Within r2SCAN+rVV10, initially bare amorphous HfO2, after replacing 0.8 O per nm² by 2 F each (1.20 nm² cell) (remark: one patch of a glass that a learned potential made) is found to have a highest occupied level of the slab's upper half (relative to vacuum) of -7.35 eV and a lowest unoccupied level of the slab's upper half (relative to vacuum) of -2.97 eV.
Within HSE06//r2SCAN+rVV10, (101̄0)-oriented β-phase Si₃N₄ with 3 F in place of each of 0.8 N atoms per nm² of its originally bare surface (1.32 nm² cell) (remark: a rebuilt layer, which a real surface needn't reach) is found to have a highest occupied level of the slab's upper half (relative to vacuum) of -7.21 eV and a lowest unoccupied level of the slab's upper half (relative to vacuum) of -2.87 eV.
initially bare (101̄0)-oriented AlN after a surface uptake of 4.3 × 10¹⁴ HF/cm² (0.93 nm² cell) was studied in HSE06//r2SCAN+rVV10, where its highest occupied level of the slab's upper half (relative to vacuum) equals -8.01 eV and its lowest unoccupied level of the slab's upper half (relative to vacuum) equals -2.97 eV.